According to HSE06 + spin-orbit coupling, conduction electrons in YAgSe2 [P-42_1m] has a S at carrier concentration 1e+18 cm⁻³ and T = 900 K of -576 μV/K, a S at carrier concentration 1e+19 cm⁻³ and T = 900 K of -381 μV/K, a S at carrier concentration 1e+20 cm⁻³ and T = 900 K of -218 μV/K and a S at carrier concentration 1e+21 cm⁻³ and T = 900 K of -129 μV/K.
At the HSE06 + spin-orbit coupling level, free holes in high-temperature BaGeO3 (remark: The holes are so heavy that they may hop rather than move in bands, which the calculation assumes) shows a S at carrier concentration 1e+18 cm⁻³ and T = 900 K of 883 μV/K, a S at carrier concentration 1e+19 cm⁻³ and T = 900 K of 684 μV/K, a S at carrier concentration 1e+20 cm⁻³ and T = 900 K of 486 μV/K and a S at carrier concentration 1e+21 cm⁻³ and T = 900 K of 287 μV/K.
According to HSE06 + spin-orbit coupling, free holes in brenkite (Ca2(CO3)F2) (remark: The holes are so heavy that they may hop rather than move in bands, which the calculation assumes) has a S at carrier concentration 1e+18 cm⁻³ and T = 900 K of 870 μV/K, a S at carrier concentration 1e+19 cm⁻³ and T = 900 K of 672 μV/K, a S at carrier concentration 1e+20 cm⁻³ and T = 900 K of 473 μV/K and a S at carrier concentration 1e+21 cm⁻³ and T = 900 K of 272 μV/K.
At the r2SCAN + spin-orbit coupling level, conduction electrons in CaLa2Te4 [I-42d] shows a S at carrier concentration 1e+18 cm⁻³ and T = 900 K of -708 μV/K, a S at carrier concentration 1e+19 cm⁻³ and T = 900 K of -515 μV/K, a S at carrier concentration 1e+20 cm⁻³ and T = 900 K of -325 μV/K and a S at carrier concentration 1e+21 cm⁻³ and T = 900 K of -156 μV/K.